Q: What does r2SCAN meta-GGA give for InMo6S8 Chevrel phase (r2SCAN structure)?
A: The product ρλ of resistivity and mean free path (constant mean free path, along a) is 49.9 ×10⁻¹⁶ Ω m², the product ρλ of resistivity and mean free path (constant mean free path, along c) is 27.7 ×10⁻¹⁶ Ω m² and the product ρλ of resistivity and mean free path (constant mean free path, from the conductivity's mean over directions) is 39.4 ×10⁻¹⁶ Ω m².

Task: estimate the r²SCAN ΔSCF result for an O atom (neighbours Ga at 1.88 Å (which has 4 O), Zn at 2.01 Å (4 O), Zn at 2.02 Å (4 O), Zn at 2.14 Å (4 O)) in a-InGaZnO4 (low density, 5.24 g/cc) (defect-free, quenched sample 8) (remark: not checked against measurements; a learned potential made the glass).
Answer: core-level O 1s binding-energy shift (relative to its element's mean in the defect-free film) 0.29 eV

Task: estimate the r²SCAN ΔSCF on HSE06+D3(BJ) geometries result for an O atom (bonded to 4 Hf at 2.09 to 2.71 Å; 2.7 Å from the defect's centre; 3.4 Å into the amorphous HfO2 from the interface) at an O dangling bond (backed by one Hf) (charge -1; 2.0 Å into the amorphous HfO2 from the interface) in a stack of monolayer MoS2 capped with amorphous HfO2 (remark: atoms' shifts narrowly missed their lab check; one small model of the interface).
Answer: core-level O 1s binding-energy shift (relative to the mean line inside the amorphous HfO2 without the defect) -0.57 eV

Q: What does PBEsol on r²SCAN+rVV10 geometries give for a shorted capacitor of polar (Pca21) Hf0.5Zr0.5O2 (001) between W(110) electrodes (8 cation planes thick, ordered alloy, bcc W strained to fit the film, abrupt single-domain model, polarization counted from cubic fluorite, with 1 O added for each outermost cation at its top interface, at the top electrode) (remark: the same calculation in r2SCAN+rVV10 missed its lab check; includes any change in the interface's bonding)?
A: The change in the electron barrier on polarization switching (pointing away from the electrode minus toward it) is 0.61 eV.

Q: What does optB88-vdW//rev-vdW-DF2 give for the reaction CH2CHCH* → CHCHCH* + H* on Cu(111) (remark: the same calculation in rev-vdW-DF2 missed its lab check)?
A: The activation barrier from the adsorbed reactant is 1.10 eV.

Task: estimate the r2SCAN meta-GGA result for an O atom (bonded to 2 In and 1 Ga; 3.92 Å from the defect) at an O vacancy (charge +2; the missing O was bonded to 4 In; nearest metals In at 2.2 Å, In at 2.5 Å, In at 2.6 Å, In at 2.6 Å and In at 3.7 Å) in amorphous 10:1:1 indium-gallium-zinc oxide (remark: not checked against measurements; a learned potential made the glass; without the cell's charged background, about 0.2 eV higher per unit of positive charge; with the core hole its sign may differ).
Answer: initial-state O 1s binding-energy shift (relative to its element's mean in the defect-free film) 0.07 eV and initial-state O 1s binding-energy shift (relative to the same atom without the defect) 0.24 eV

Q: What does r2SCAN meta-GGA give for the recoil ejection of GeH2 from the surface of Si0.5Ge0.5(100)-(2×1):H surface (initially one H per dimer atom) with HF added at a coverage of 0.8 nm⁻² (kick along the outward normal to the group GeH2 as a whole, which has 1 Ge-Si and 1 Ge-Ge bonds to the surface and whose Ge lies 1.38 Å below the highest atom, 1.22 nm² cell at 0 K) (remark: Bader's method divides the host's own bonds unreliably)?
A: The Bader charge of the kicked Ge (before the kick) is 0.45 e, the mean Bader charge of the Ge bonded to it (before the kick) is -0.12 e and the mean Bader charge of the Si bonded to it (before the kick) is 0.14 e.

Q: What does r²SCAN+rVV10 give for La,Gd-codoped polar orthorhombic (Pca2_1) HfO2 with La on 6.25% and Gd on 6.25% of the cation sites and compensating vacancies on 3.12% of the O sites (stress-free, one quasi-random Hf28La2Gd2O62 cell, uniform polarization reversal through the tetragonal structure) (remark: not checked against measurements; includes an atom's hop to another site)?
A: The switching barrier is 28.1 meV per formula unit, the energy of the reversed state relative to the start, with the dopants left in place is 4.3 meV per formula unit and the spontaneous polarization (half the charge switched along c) is 37.1 μC/cm².

Task: estimate the r²SCAN+rVV10 result for polar orthorhombic (Pca21) Hf0.5Zr0.5O2 with Ge on 6.25% of the cation sites ((001) film at +2% biaxial strain, one quasi-random Hf15Zr15Ge2O64 cell, uniform polarization reversal with the polar and spacer layers swapping roles).
Answer: volume per cation site (at the transition state) 34.51 Å³ and theoretical band gap (at the transition state) 4.49 eV

Task: estimate the rev-vdW-DF2//r²SCAN+rVV10 result for Hf(MeCp)2Me(OMe) adsorbed on amorphous HfO2 with 6.7 OH per nm² (coverage 0.42 per nm², intact) (remark: not checked against measurements; one small patch, and a learned potential made the glass).
Answer: adsorption energy (negative if bound) -1.23 eV

Q: What does HSE06 hybrid DFT give for hexagonal SrGaSn (P63/mmc, no. 194) (r2SCAN structure)?
A: The mean Fermi velocity is 5.98 ×10⁵ m/s.

Task: estimate the RPBE result for an isolated Co adatom on the clean (001) surface of tetragonal β-Mo2N-type W2N (including any reaction with the surface) (remark: the same calculation in r2SCAN+rVV10 missed its lab check; it reacts with the surface, and a lower structure may well be missing; the surface is metastable, as it has a lower form).
Answer: binding energy against the free atom (positive if bound) 4.41 eV

Task: estimate the r²SCAN+rVV10 result for one Xe atom in amorphous SiO2 containing one OH for every six silicon atoms (simulated as Si36O75H6) (at one cell's bottleneck, in a ring of 12 Si and 12 O atoms, centred 2.36 Å from the nearest atom of the undisturbed glass, closest contact Xe to O 2.89 Å) (remark: not checked against measurements; the glass is a bond-switching model).
Answer: barrier to permeation (highest point of the easiest path through the glass, relative to the free gas) 1.18 eV, barrier to diffusion (highest point of the easiest path through the glass, relative to the lowest site) 1.61 eV and zero-point correction to the barrier to permeation 0.01 eV

Q: What does RPBE//rev-vdW-DF2 give for NH* → H* + N* on Rh(111)?
A: The activation barrier from the adsorbed reactant is 1.20 eV.

Task: estimate the CCSD(T)//ωB97X-D3(BJ) result for gaseous Ir(NMe2) (name: (dimethylamido)iridium) (remark: not checked against measurements).
Answer: vertical ionization energy 7.54 eV, adiabatic electron affinity 1.03 eV and anion vertical detachment energy 1.17 eV

Q: What does r²SCAN-D4//ωB97X-D3(BJ) give for the gas-phase abstraction SiH(N(CH3)2)3 + H → Si(N(CH3)2)3 + H2 (remark: the same calculation in ωB97M-V missed its lab check on activation energies; part of the path wasn't followed, so the barrier may be higher)?
A: The activation enthalpy at 298 K (from separated reactants, doublet path) is -19.0 kJ/mol.

Q: What does DD-r²SCAN give for a gold substitutional on gallium (Au(Ga)) in wurtzite GaN (P63mc, no. 186) (net spin 2 μB at charge 0 and 1 μB at charge -1)?
A: The transition level above valence band (0/-1) is 1.78 eV and the transition level below conduction band (0/-1) is 1.91 eV.

Q: What does HSE06 hybrid DFT give for oxygen vacancy (V_O) close to the interface between amorphous Hf0.5Zr0.5O2 and amorphous SiO2 (0.3 Å into the amorphous Hf0.5Zr0.5O2 from interface 1, at a site bonded to 1 Si + 1 Zr) (remark: one site in one model; a metastable level; a lower structure may be missing; this method missed its lab check; includes rebonding)?
A: The vertical level above valence band of amorphous Hf0.5Zr0.5O2 (charge +1 to +2) is -0.03 eV, the relaxation energy after the vertical transition (charge +1 to +2) is 4.13 eV and the mass-weighted displacement ΔQ between the charge states (+2/+1) is 12.2 amu^½ Å.

Q: What does PBE0-D3(BJ)//ωB97X-D3(BJ) give for the gas-phase dissociation AsH2(SiMe3) → AsH(SiMe3) + H (remark: not checked against measurements)?
A: The bond dissociation energy at 0 K is 3.03 eV.

Task: estimate the HSE06+rVV10 on r²SCAN+rVV10 geometries result for Fe single atom + V_S(top) + V_S(bottom), nearest pair, in free-standing 1T-HfS2 monolayer (remark: not checked against measurements; assumes that the spin changes freely).
Answer: barrier to pass through the sheet from where it lands 2.05 eV

Task: estimate the RPBE//r²SCAN+rVV10 result for the reaction Ga* + F* + HCOOH(g) → Ga(HCOO)* + HF(g) at a top Ga atom (originally bonded to 3 F and 2 O) on F-terminated β-Ga2O3(010) (11.6 F/nm²) (1.37 nm² cell) (remark: not checked against measurements; the surface is metastable, as it has a lower form).
Answer: reaction energy of the ligand's uptake -0.48 eV

Task: estimate the r²SCAN on r²SCAN+rVV10 geometries result for one Cl2 molecule in a-SiOCN containing 11 at.% H (Si40O40N18C10H14 cell) (at one cell's lowest site, centred 2.32 Å from the nearest atom of the undisturbed glass, closest contact Cl to H 2.40 Å) (remark: not checked against measurements; the glass is a bond-switching model; for the intact gas, which may also react with the glass).
Answer: solution energy (from the free gas, negative if bound) 0.01 eV

Task: estimate the r²SCAN+rVV10 result for the etch step *Mo + *OH + HF(g) → *Mo-F + H2O(g) (HF turning OH into H2O; once the site has reacted with 1 HF) on Mo(110), with half a layer of O in threefold hollows (2×1) (1.12 nm² cell) (remark: not checked against measurements; a better way to the gas may need less).
Answer: desorption energy of the gaseous product 0.85 eV

Q: What does HSE06-D3//r²SCAN+rVV10 give for MgCp2 adsorbed on dried amorphous SiO2, with strained, exposed Si and 1.4 free OH per nm² (coverage 0.69 per nm², intact) (remark: the same calculation in r2SCAN+rVV10 missed its lab check; partly dissociated, with a bond stretched by over 18%; one small patch, and a learned potential made the glass; the surface is metastable, as it has a lower form; at best metastable, as a reacted form is lower in r2SCAN+rVV10)?
A: The adsorption energy (negative if bound) is -1.19 eV.

Q: What does RPBE give for Zn substituting for Al at the (112)[1-10] symmetric tilt grain boundary in θ-CuAl2 (one solute atom per 0.83 nm²) (remark: not checked against measurements; the fracture surfaces are metastable)?
A: The Rice-Wang change in the work of separation per solute atom (negative if embrittling) (solute at its most stable site on either fracture surface) is -0.18 eV.

Task: estimate the r2SCAN meta-GGA result for an O atom (bonded to 3 In; to 3 In and 1 Zn without the defect; 2.69 Å from the defect) at interstitial H (charge -1; as H on metal; nearest metals Zn at 1.6 Å, In at 1.9 Å, In at 2.4 Å, In at 3.1 Å and In at 3.2 Å) in amorphous 4:2:3 indium-gallium-zinc oxide (remark: such values missed their lab check; a learned potential made the glass; usually not the lowest form at this charge; includes a lasting rearrangement of the glass; the sign means little, as η is near 1).
Answer: quadrupole coupling C_Q of ¹⁷O -3.75 MHz and field-gradient asymmetry η 0.94

Q: What does LAK on r²SCAN geometries give for an O atom (bonded to 1 Ga and 2 Zn; 3.01 Å from the defect) at an O vacancy (charge +2; the missing O was bonded to 1 Ga and 2 Zn; nearest metals Ga at 1.8 Å, Zn at 2.6 Å, Zn at 3.0 Å, Zn at 3.3 Å and Zn at 3.5 Å) in amorphous 1:3:6 indium-gallium-zinc oxide (remark: such values missed their lab check; a learned potential made the glass; includes a lasting rearrangement of the glass)?
A: The quadrupole coupling C_Q of ¹⁷O is 4.73 MHz.

Q: What does HSE06 hybrid DFT give for an Al atom (bonded to 3 O at 1.78 to 1.82 Å and 1 Al at 2.58 Å; 1.8 Å from the defect's centre; 1.9 Å into the amorphous Al2O3 from the interface at the Ga face (0001) of GaN) at an O vacancy (charge 0; 2.7 Å into the amorphous Al2O3 from the interface at the Ga face (0001) of GaN) in a stack of Al2O3 film on the GaN(0001) substrate (remark: one small model of the interface; the glass has partly ordered)?
A: The intrinsic-atomic-orbital (IAO) charge of Al (ground state) is 0.94 e.

Task: estimate the HISS result for amorphous Ga-Zn-O (Ga:Zn = 1:1) containing one interstitial H2 molecule (mean over sites beside voids, Fermi level at the conduction band minimum, against H2 gas) (remark: a learned potential made the glass; not checked against measurements).
Answer: formation energy (charge 0, where H2 stays whole) 0.17 eV

Q: What does harmonic transition-state theory on RPBE//rev-vdW-DF2 give for *CoH(PF3)4 → *Co(PF3)4 + *H on CoSi2(111) (Si-terminated) (remark: the reactant is unbound in this method, so this means little)?
A: The log10 of the forward rate constant in s⁻¹ (200 °C) is 0.3, the log10 of the forward rate constant in s⁻¹ (300 °C) is 2.6 and the log10 of the forward rate constant in s⁻¹ (400 °C) is 4.3.

Task: estimate the r²SCAN ΔSCF on HSE06 geometries result for an N atom (bonded to 2 Si at 1.73 to 1.75 Å and 1 Ga at 1.94 Å; 3.1 Å from the defect's centre; 1.2 Å into the amorphous Si3N4 from the interface at the Ga face (0001) of GaN) at an N vacancy (charge -1; 1.4 Å into the GaN from the interface at the Ga face (0001) of GaN) in a stack of GaN/Si3N4 heterostructure formed on the polar surfaces of GaN (remark: atoms' shifts narrowly missed their lab check; one small model of the interface).
Answer: core-level N 1s binding-energy shift (relative to the same atom without the defect) -0.67 eV

Task: estimate the rev-vdW-DF2 result for the reaction CHCHCH* → C2H2* + CH* on Si-terminated TaSi2(10-12) (remark: not checked against measurements).
Answer: reaction energy (each species adsorbed separately) 0.25 eV